{"formula": "rock-salt ZnO", "sg": "Fm-3m", "case": "-1.5% uniaxial strain along [111], other dimensions held", "observed": "unstrained ZnO (hexagonal, P63mc): electron mass 0.27 m_e (300 K)", "xc": "HSE06", "electron effective mass m* [m0]": 0.23}
{"formula": "PdAu2", "sg": "C2/m, monoclinic", "case": "-3.6% uniaxial strain along [010], other dimensions held", "xc": "MACE-MPA-0 (machine-learned potential)", "E_strained − E_unstrained [meV atom⁻¹]": 12.87, "applied uniaxial stress (σ > 0 for tension) [GPa]": -6.966}
{"formula": "α-N", "sg": "Pa-3, cubic", "xc": "HSE06+D3", "remark": "doubtful: the pseudopotential, basis or grid may have caused an error", "electron effective mass m* [m0]": 1.56}
{"formula": "La3Cu7Pd2", "sg": "R-3m, rhombohedral", "xc": "PET-OMat-S (machine-learned potential)", "c44 [GPa]": 23.60, "polycrystalline Poisson's ratio ν (Hill average)": 0.371, "longitudinal acoustic velocity (polycrystalline average) [km/s]": 3.812, "transverse sound velocity vt of the polycrystalline aggregate [km/s]": 1.726, "ΘD (elastic) [K]": 222.2}
{"formula": "Mg2ZnO3", "sg": "I4/mmm, tetragonal", "case": "+1% biaxial strain in the (100) plane, other dimensions held", "xc": "LDA", "remark": "doubtful", "hole effective mass (harmonic mean over directions) [m0]": 0.811}
{"formula": "CoAsS", "sg": "P2/m, monoclinic", "xc": "PET-OMat-S (machine-learned potential)", "energy per atom referenced to the Pca21 structure [meV atom⁻¹]": 123.2}
{"formula": "Ag8Ni", "sg": "I4/mmm", "case": "-1.5% biaxial strain in the (001) plane", "xc": "HSE06", "density of states N(E) averaged over approximately EF ± 0.2 eV [states/eV per atom]": 0.254, "E_strained − E_unstrained [meV atom⁻¹]": 1.645, "avg. in-plane stress (+ = tension) [GPa]": -0.575}
{"formula": "Mg3HgZn4Te8", "sg": "P3m1, trigonal", "xc": "HSE06", "electron effective mass m* [m0]": 0.13}